First-principles data

Compound  Symmetry  Theory  net spin moment [μB per atom]
Mn2Fe2Cu  P4/mmm  r2SCAN meta-GGA  1.01
CsRhO2  C2/m  r2SCAN meta-GGA  0.25
Lu3GaO6  R-3  HSE06 hybrid DFT  0.00
CaTi2Se4  C2/m  r2SCAN meta-GGA  0.29